Computed values

InAl$_2$C in P6$_3$/mmc; r2SCAN meta-GGA; C33: 245.3 GPa; C44: 30.23 GPa; polycrystalline Poisson's ratio ν (Hill average): 0.254; v$_L$ (polycrystal): 6.181 km s⁻¹; isotropic aggregate V$_S$: 3.551 km s⁻¹; Θ$_D$ (elastic): 478.7 K
(11$\bar{2}$0) V$_3$Ru$_4$Zn surface in R$\bar{3}$m, slab thickness = 10.5 Å; HSE06 hybrid DFT; vacuum work function: 4.9 eV
ordered Cd$_{0.25}$Zn$_{0.75}$Se in Amm2, Sb substituting for Se (next to 2 Cd and 2 Zn), substitution level 1/16; r2SCAN+D4; total spin magnetic moment of the cell: 1 μB; maximum local spin moment: 0.256 μB
(10$\bar{1}$1) Pd$_3$S$_2$ surface in R32, slab thickness = 8.7 Å; HSE06 hybrid DFT; vacuum work function: 5.0 eV
(010) RaSrCdSb$_2$ surface in Cmc2$_1$, slab thickness = 9.4 Å; LAK; conduction band minimum below the vacuum level: 2.0 eV
La$_3$MnGa$_3$Ge$_2$ in P$\bar{6}$2m; DFT (PBEsol) (remark: not the ground state); average DOS within approximately ±0.2 eV of the Fermi level: 0.560 states/eV per atom; spin polarization near the Fermi level: -18.22 %; polycrystalline shear modulus in the Voigt-Reuss-Hill approximation: 45.65 GPa; isotropic Young's modulus in the Voigt–Reuss–Hill (VRH) scheme: 113.2 GPa; C11: 106.2 GPa; C12: 44.90 GPa
Ti$_2$Ta$_5$ in I4/mmm, neutral C interstitial, calculated in a cell of 35 atoms; r2SCAN meta-GGA; average DOS within approximately ±0.4 eV of the Fermi level: 1.306 states/eV per atom
LaYPS in R3m; r2SCAN meta-GGA; lattice parameter a: 4.087 Å; unit cell dimension c: 20.18 Å
MnCuGa in P$\bar{6}$2m, Ge substituting for Ga, substitution level 1/9; DFT (PBEsol); average DOS within approximately ±0.4 eV of the Fermi level: 0.578 states/eV per atom; spin polarization near the Fermi level: -37.80 %; maximum local spin moment: 2.965 μB
Ni6Cu4Sn3Bi in Cm, Sb substituting for Sn (8-fold site), 1 in 9; r2SCAN meta-GGA (remark: doubtful: the cells may differ in a second way, such as a distortion that only some of them made, so their differences needn't come from the stated change); lattice parameter a: 8.425 Å; lattice parameter b: 3.883 Å; unit cell dimension c: 12.90 Å; doped-site bond distance d$_{avg}$, averaged over the 8 nearest neighbours: 2.549 Å; relative change in mean atomic volume: 1.342 %
(001) Ta$_2$PtPd$_4$ surface in C2/m, slab thickness = 12.6 Å; HSEsol+SOC; vacuum work function: 4.7 eV
Sc4RuPd2Zn in C2/m; HISS; average DOS within approximately ±0.4 eV of the Fermi level: 0.412 states/eV per atom
ordered Sc$_{0.5}$Al$_{0.5}$N in Pmc2$_1$, Hg substituting for Al, substitution level 1/8; DD-RSH-CAM; theoretical maximum gap around the Fermi energy: 1.955 eV; theoretical E$_{gap}$ (HOMO-LUMO): 0.693 eV; total spin magnetic moment of the cell: 1 μB; maximum local spin moment: 0.325 μB
TiCoSi in P$\bar{6}$2m, Mg substituting for Co, substitution level 1/9; r2SCAN meta-GGA; average DOS within approximately ±0.4 eV of the Fermi level: 0.630 states/eV per atom
ScNbGe in P4/nmm, (001) surface, 7.4 Å film; r2SCAN+SOC; average DOS within approximately ±0.2 eV of the Fermi level: 0.791 states/eV per atom
BaNi$_4$Ga$_6$ in P$\bar{6}$m2, neutral Ni vacancy defect (8-fold site), vs. pure elements, 33 atoms/cell; HSE06 hybrid DFT (remark: doubtful: it includes the strain energy of another functional's geometry); ΔE$_f$: 1.2 eV
HfTaSi in P4/nmm; r2SCAN+SOC; average DOS within approximately ±0.2 eV of the Fermi level: 0.376 states/eV per atom
Pt$_6$PdAl in P4/mmm, neutral Al vacancy defect, vs. pure elements, 32 atoms/cell; HSE06 hybrid DFT (remark: doubtful: it includes the strain energy of another functional's geometry); ΔE$_f$: 4.1 eV
Pt7Ni5 in P2/m, neutral Ni vacancy (next to 6 Ni and 6 Pt), 24-atom cell; r2SCAN meta-GGA; average DOS within approximately ±0.4 eV of the Fermi level: 1.036 states/eV per atom; spin polarization near the Fermi level: -45.03 %; total spin magnetic moment of the cell: 12.95 μB; maximum local spin moment: 1.022 μB
IrB in P4/nmm; r2SCAN meta-GGA; theoretical electronic band gap: 0.0 eV
Al2SbBi, (110) film, about 9 Å thick, with P for the outermost Bi; HSE06 hybrid DFT; E$_{vac}$ − E$_{VBM}$: 5.2 eV
RhPt2Zn3 in P4/mmm, (110) surface, 10.7 Å film; DFT (PBEsol) (remark: doubtful); average DOS within approximately ±0.2 eV of the Fermi level: 0.404 states/eV per atom
(10$\bar{1}$0) V$_2$GaC MAX phase surface, slab thickness = 12.6 Å; rev-vdW-DF2 (remark: doubtful: it includes the strain energy of another functional's geometry); γ$_{surf}$: 3.1 J m⁻²
Sc3Ir2Zn in P4/mmm, (110) surface, 9.0 Å film; r2SCAN meta-GGA (remark: doubtful); average DOS within approximately ±0.2 eV of the Fermi level: 0.680 states/eV per atom